First-principles data

When Pu2Br2F3 (C2/m) is calculated with r2SCAN+U, the V/N is 20 Å³/atom. When BaSn2Bi (Cm) is calculated with r2SCAN+rVV10, the second-order elastic constant C11 is 59.0 GPa, the second-order elastic constant C12 is 21.3 GPa, the second-order elastic constant C13 is 25.2 GPa, the second-order elastic constant C22 is 54.5 GPa, the second-order elastic constant C23 is 19.5 GPa and the second-order elastic constant C33 is 61.2 GPa.